First-principles data

According to DFT-HSE06, selenium on the oxygen site (site 2 of 5) in X1-LSO (1 in 20) has an a-axis lattice constant of 9.511 Å, a b-axis lattice constant of 6.527 Å, a lattice constant c of 6.833 Å, a mean dopant–nearest-neighbour distance of 2.204 Å and a per-atom volume change ΔV/V_0 of 5.694 %.
According to r²SCAN+rVV10, Sn substituting for Mn (next to 3 F and 3 S) in LiMn3S4F2 in P-3m1 (1 in 9) has an a-axis lattice constant of 3.454 Å, a lattice constant c of 15.66 Å, an average distance from the dopant site to its 6 nearest neighbors of 2.274 Å and a per-atom volume change ΔV/V_0 of 2.281 %.
According to DFT-r2SCAN, germanium on the arsenic site in tetragonal Ti₃As in I-4, No. 82 (25% Ge) has an a-axis lattice constant of 10.17 Å, a lattice constant c of 5.086 Å, an average distance from the dopant site to its 9 nearest neighbors of 2.648 Å and a per-atom volume change ΔV/V_0 of 0.507 %.
At the DFT-r2SCAN level, orthorhombic BaHfS₃ (barium hafnium sulfide) in Cmmm, No. 65 shows an a-axis lattice constant of 6.917 Å, a b-axis lattice constant of 14.59 Å and a lattice constant c of 4.962 Å.
According to DFT-r2SCAN, trigonal Mg₆Ag₂Ga in P-3m1, No. 164 has an a-axis lattice constant of 4.781 Å and a lattice constant c of 8.837 Å.
At the DFT-r2SCAN level, trigonal Pt₂Ga₂Al in P-3m1, No. 164 shows an a-axis lattice constant of 4.234 Å, a lattice constant c of 5.203 Å, a ρ of 11.44 g/cm^3, an average nearest-neighbour interatomic distance of 2.526 Å and a closest atom–atom distance of 2.512 Å.
According to DFT-PBEsol, tetragonal Fe₂Al₃ in I4/mmm, No. 139 has an a-axis lattice constant of 2.914 Å, a lattice constant c of 14.24 Å, a ρ of 5.292 g/cm^3, an average nearest-neighbour interatomic distance of 2.427 Å and a closest atom–atom distance of 2.407 Å.
At the r²SCAN+D3(BJ) level, As substituting for Se (site 2 of 3) in PdNb2Se6 in C2/m (1 in 30) shows an a-axis lattice constant of 12.52 Å, a b-axis lattice constant of 3.376 Å, a lattice constant c of 10.43 Å, an average distance from the dopant site to its 3 nearest neighbors of 2.551 Å and a per-atom volume change ΔV/V_0 of -0.244 %.